DFT (PBEsol) run on Ag4SbAs3Se4 (Pm) finished: ΔEf = -0.02 eV per atom
vdW-DF-cx run on CaPd2GaGe (P4/nmm), (100) surface plane, 6.2 Å film finished: average DOS within approximately ±0.2 eV of the Fermi level = 0.669 states/eV per atom
DFT (PBEsol) run on skutterudite iridium triphosphide, substitutional Sn on the P site, 1 in 24 finished: energy of substitution = 1.94 eV
DFT (r2SCAN) run on MgPd3Au3 (P6_3/m), (0001) surface plane, 9.3 Å film (remark: doubtful) finished: work function Φ = 4.96 eV
DFT (PBEsol) run on Hf3Rh4In (R-3m), neutral Hf vacancy (8-fold site), 32-atom cell, from the pure elements finished: energy of formation = 2.82 eV
HSEsol run on YPtAu2 (I-4m2) finished: average DOS within approximately ±0.4 eV of the Fermi level = 0.258 states/eV per atom
MS-B86bl run on CV2 (P-3m1), substitutional Bi on the vanadium site, 1 in 18 finished: average DOS within approximately ±0.4 eV of the Fermi level = 0.522 states/eV per atom
DFT (PBEsol) run on Hf2ZrTi3In2 (Fmmm) finished: atomic volume = 19.2 Å3/atom
BEEF-vdW run on FeCoGa (I4mm) (remark: doubtful: it includes the strain energy of another functional's geometry) finished: ΔEf = -0.09 eV per atom
DFT (r2SCAN) run on Ti8ZnSb2 (C2/m), (110) surface, 7.8 Å film finished: mean nearest-neighbour distance = 2.684 Å, vertical distance between the film's topmost and bottommost nuclei = 6.699 Å, smallest interatomic separation = 2.551 Å
hybrid DFT (HSE06) run on InAuNiSn (P3m1), neutral Sn vacancy (site 2 of 3), 36-atom cell finished: average DOS within approximately ±0.4 eV of the Fermi level = 0.329 states/eV per atom
DFT (r2SCAN) run on Y6VO12 (R-3), neutral Y vacancy, 38-atom cell finished: DOS spin polarization near EF = -53.06 %
hybrid DFT (HSE06) run on Ti5P3 (P6_3/mcm) finished: average DOS within approximately ±0.4 eV of the Fermi level = 0.606 states/eV per atom
r²SCAN+rVV10 run on Fe2PtNi (I4/mmm), (100) surface plane, 7.3 Å film finished: work function Φ = 4.75 eV
AM05 run on Ag2Cu3Al8 (Cmmm), (110) surface plane, 13.7 Å film finished: work function Φ = 4.09 eV
DFT (PBEsol) run on LaPdTl (P31m) finished: average DOS within approximately ±0.4 eV of the Fermi level = 0.647 states/eV per atom